Simulation summary

RbSb(SO4)F2 (space group Pna21) by DFT-r2SCAN -> 44 component of the elastic stiffness tensor in Voigt notation 15.2 GPa, 55 component of the elastic stiffness tensor in Voigt notation 8.9 GPa, 66 component of the elastic stiffness tensor in Voigt notation 7.6 GPa
ZrAsO$_{4}$ (space group Cm, no. 8) by DFT-r2SCAN -> 44 component of the elastic stiffness tensor in Voigt notation 35.4 GPa, 55 component of the elastic stiffness tensor in Voigt notation 28.7 GPa, 66 component of the elastic stiffness tensor in Voigt notation 45.6 GPa, 15 component of the elastic stiffness tensor in Voigt notation -3.4 GPa, 25 component of the elastic stiffness tensor in Voigt notation -13.2 GPa, 35 component of the elastic stiffness tensor in Voigt notation -24.5 GPa
Bi$_{2}$CuFeO$_{6}$ (space group R3, no. 146) by r2SCAN+U and HSE06 -> 15 component of the elastic stiffness tensor in Voigt notation 1.5 GPa
MgW$_{2}$O$_{6}$ (space group Pmn2$_{1}$, no. 31) by r2SCAN+U and HSE06 -> 44 component of the elastic stiffness tensor in Voigt notation 121 GPa, 55 component of the elastic stiffness tensor in Voigt notation 58.4 GPa, 66 component of the elastic stiffness tensor in Voigt notation 63.1 GPa
MnP$_{2}$S$_{6}$ (space group C2, no. 5) by r2SCAN+rVV10 and HSE06 -> 11 component of the elastic stiffness tensor in Voigt notation 93.4 GPa, 12 component of the elastic stiffness tensor in Voigt notation 23.3 GPa, 13 component of the elastic stiffness tensor in Voigt notation 3.1 GPa, 22 component of the elastic stiffness tensor in Voigt notation 93.4 GPa, 23 component of the elastic stiffness tensor in Voigt notation 3.8 GPa, 33 component of the elastic stiffness tensor in Voigt notation 33.8 GPa
Cu$_{2}$GaBSe$_{4}$ (space group I$\bar{4}$, no. 82) by DFT-r2SCAN -> 11 component of the elastic stiffness tensor in Voigt notation 117 GPa, 12 component of the elastic stiffness tensor in Voigt notation 60.8 GPa, 13 component of the elastic stiffness tensor in Voigt notation 65.3 GPa, 33 component of the elastic stiffness tensor in Voigt notation 117 GPa, 44 component of the elastic stiffness tensor in Voigt notation 52.9 GPa, 66 component of the elastic stiffness tensor in Voigt notation 52.9 GPa
MgZrIrIn (space group F$\bar{4}$3m, no. 216) by DFT-r2SCAN -> 11 component of the elastic stiffness tensor in Voigt notation 171 GPa, 12 component of the elastic stiffness tensor in Voigt notation 125 GPa, 44 component of the elastic stiffness tensor in Voigt notation 96.4 GPa
MgHgS$_{2}$ (space group Pna2$_{1}$, no. 33) by DFT-r2SCAN -> 44 component of the elastic stiffness tensor in Voigt notation 15.1 GPa, 55 component of the elastic stiffness tensor in Voigt notation 14.7 GPa, 66 component of the elastic stiffness tensor in Voigt notation 16.7 GPa